First-principles data

According to r2SCAN meta-GGA, Hf3Ni3Bi4 in I-43d has a magnetization M of 0.00 μ_B/atom. According to r2SCAN meta-GGA, As1 Be3 Ca3 P3 in P6$_{3}$mc, No. 186 has a magnetization M of 0.05 μ_B/atom. According to r2SCAN meta-GGA, KNi4Al2As2 in P4/mmm has a magnetization M of 0.00 μ_B/atom. According to r²SCAN+rVV10, Bi2Th3O7Te2 in P-3m1 has a magnetization M of 0.00 μ_B/atom. According to r2SCAN meta-GGA, K1 Ni2 Sn2 in I4/mmm, No. 139 has a magnetization M of 0.00 μ_B/atom. According to r2SCAN meta-GGA, Al2 O7 Pb1 Sb2 in R32, No. 155 has a magnetization M of 0.00 μ_B/atom.